Simulation summary

We ran HSE06 ΔSCF on r2SCAN+rVV10 geometries on an Al atom (bonded to 2 C and Cl, and to O of the surface) of intact adsorbed AlMe2Cl on amorphous Si2N2O slab with 1.7 NH2/nm², 3.4 OH/nm² and 3.4 NH/nm² on its surface (surface coverage 0.85 nm⁻²) (remark: its lab check passed, but had no case like this; one small patch, and a learned potential made the glass; the surface is metastable, as it has a lower form; its calibration, in a metal, may not carry over) and found that its binding energy E_b of the aluminum 2p3/2 level with respect to the vacuum level of the surface without adsorbates (calibrated to one measured line) is 78.40 eV.
When an Al atom (in AlCl2; bonded to 2 Cl, and to 2 N of the surface) of the adsorbed product of the step N-H* + AlCl3 → N-AlCl2* + HCl on α-cristobalite SiO2(101) surface with 4.9 NH2 groups per nm² (surface coverage 0.61 nm⁻²) is calculated with HSE06 ΔSCF on r2SCAN+rVV10 geometries (remark: its lab check passed, but had no case like this; one of several forms of this termination; the surface is metastable, as it has a lower form; its calibration, in a metal, may not carry over; the product may have lower forms), the binding energy E_b of the aluminum 2p3/2 level with respect to the vacuum level of the surface without adsorbates (calibrated to one measured line) is 78.93 eV.
We ran PBEsol ΔSCF on r2SCAN+rVV10 geometries on an Al atom (in CH3Al; bonded to C, and to 4 Ta of the surface) of the adsorbed product of the step AlMe2* → AlMe* + Me* (earlier: AlMe3 monomer dissociates at its bond to Me) on adsorbate-free Ta (110) facet (surface coverage 0.81 nm⁻²) (remark: its lab check passed, but had no case like this; its calibration, in a metal, may not carry over; the product may have lower forms) and found that its BE(Al 2p3/2) relative to the Fermi edge with single-line experimental calibration is 72.09 eV.
We ran PBEsol ΔSCF on r2SCAN+rVV10 geometries on an Al atom (bonded to 3 Cl, and to O of the surface) of intact adsorbed AlCl3 on bare anatase TiO2(101) (coverage 0.86 per nm²) (remark: its lab check passed, but had no case like this; its calibration, in a metal, may not carry over) and found that its binding energy E_b of the aluminum 2p3/2 level with respect to the vacuum level of the surface without adsorbates (calibrated to one measured line) is 79.91 eV.
When a surface Al atom (bonded to 8 Al, and to F of the adsorbate; 0.3 Å above the adsorbate-free surface's top heavy atom; one of 2 alike) beside the adsorbed product of the step WF6 → WF5* + F* on bare Al(111) (coverage 0.91 per nm²) is calculated with RPBE ΔSCF on r2SCAN+rVV10 geometries (remark: its lab check passed, but had no case like this; the product may have lower forms), the BE(Al 2p3/2) relative to the Fermi edge with single-line experimental calibration is 72.89 eV and the Al 2p3/2 binding energy shift relative to the substrate peak is 0.25 eV.
When an Al atom (in AlBr; bonded to Br, and to 3 O of the surface) of the adsorbed product of the step O-H* + O-AlBr2* → (O)2AlBr* + HBr (earlier: AlBr3 monomer binds at O-H and loses Br as HBr) on hydroxylated α-Al2O3(0001), with 15.3 bridging OH per nm² (coverage 0.73 per nm²) is calculated with PBEsol ΔSCF on r2SCAN+rVV10 geometries (remark: its lab check passed, but had no case like this; its calibration, in a metal, may not carry over; the product may have lower forms), the binding energy E_b of the aluminum 2p3/2 level with respect to the vacuum level of the surface without adsorbates (calibrated to one measured line) is 77.71 eV.
When an Al atom (in AlCl2; bonded to 2 Cl, and to 2 O of the surface) of the adsorbed product of the step O-H* + AlCl3 → O-AlCl2* + HCl on bixbyite-phase In2O3(111) after hydroxylation, with 3.4 OH/nm² in bridging positions (surface coverage 0.56 nm⁻²) is calculated with r2SCAN ΔSCF on r2SCAN+rVV10 geometries (remark: its lab check passed, but had no case like this; its calibration, in a metal, may not carry over; the product may have lower forms), the binding energy E_b of the aluminum 2p3/2 level with respect to the vacuum level of the surface without adsorbates (calibrated to one measured line) is 78.75 eV.
When a surface Al atom (bonded to 3 N and F; 1.8 Å below the adsorbate-free surface's top heavy atom) beside intact adsorbed acetic acid on (0001)-oriented AlN with three-quarters of a monolayer of fluorine atoms, referenced to the topmost aluminum layer (surface coverage 1.00 nm⁻²) is calculated with HSE06 ΔSCF on r2SCAN+rVV10 geometries (remark: its lab check passed, but had no case like this; the slab has an unscreened polarization field; the slab's own field lowers the top's lines by roughly 0.55 eV against the substrate's; its calibration, in a metal, may not carry over; a bond of the surface opens), the binding energy E_b of the aluminum 2p3/2 level with respect to the vacuum level of the surface without adsorbates (calibrated to one measured line) is 80.98 eV.
We ran HSE06 ΔSCF on r2SCAN+rVV10 geometries on an Al atom (bonded to 2 C and Cl, and to O of the surface) of intact adsorbed AlMe2Cl on bare monoclinic-phase ZrO2 (-111) substrate (surface coverage 0.75 nm⁻²) (remark: its lab check passed, but had no case like this; its calibration, in a metal, may not carry over) and found that its binding energy E_b of the aluminum 2p3/2 level with respect to the vacuum level of the surface without adsorbates (calibrated to one measured line) is 78.20 eV.
When an Al atom (in C4H10AlO; bonded to O and C, and to 3 N of the surface) of the adsorbed product of the step AlMe2(OiPr) → AlMe(OiPr)* + Me* on beta-Si3N4 (0001) (clean surface) (surface coverage 0.67 nm⁻²) is calculated with PBEsol ΔSCF on r2SCAN+rVV10 geometries (remark: its lab check passed, but had no case like this; the surface is metastable, as it has a lower form; its calibration, in a metal, may not carry over; the product may have lower forms), the binding energy E_b of the aluminum 2p3/2 level with respect to the vacuum level of the surface without adsorbates (calibrated to one measured line) is 79.72 eV.
We ran r2SCAN ΔSCF on r2SCAN+rVV10 geometries on an Al atom (in a molecule with no bond to the surface; bonded to O and 2 C) of intact adsorbed AlMe2(OiPr) on Ru(0001), with a full layer of H in fcc hollows (coverage 0.99 per nm²) (remark: its lab check passed, but had no case like this; its calibration, in a metal, may not carry over; at best metastable, as a reacted form is lower; a charge-transfer final state, so the main line may lie higher) and found that its BE(Al 2p3/2) relative to the Fermi edge with single-line experimental calibration is 72.89 eV.
When an Al atom (bonded to 2 C and Cl, and to O of the surface) of intact adsorbed AlMe2Cl on bare monoclinic HfO2(001) (coverage 0.95 per nm²) is calculated with PBEsol ΔSCF on r2SCAN+rVV10 geometries (remark: its lab check passed, but had no case like this; the surface is metastable, as it has a lower form; its calibration, in a metal, may not carry over; a bond of the surface opens), the binding energy E_b of the aluminum 2p3/2 level with respect to the vacuum level of the surface without adsorbates (calibrated to one measured line) is 78.52 eV.